DFT results

formula	space group	functional	E_form [eV/atom]	experiment
Rb2MgCrCl6 (rubidium magnesium chromium chloride)	Cmmm	r²SCAN+rVV10	-2.06	-
La(SeO4)Br	Pc	DFT (r2SCAN)	-1.85	-
CdTe2	Pa-3	r²SCAN+rVV10	-0.31	-
A15 V3Au	-	DFT-PBE	-0.06	-
Heusler Rh2MnSn	-	r²SCAN+rVV10	-0.62	-
InCrTeO6	P42nm	DFT (r2SCAN)	-1.69	-
BeGaAsTe	P-421m	DFT (r2SCAN)	-0.43	-
NaCl (sodium chloride)	R3m	DFT (r2SCAN)	-2.00	NaCl (Fm-3m): formation enthalpy = -411.4 kJ/mol (298 K)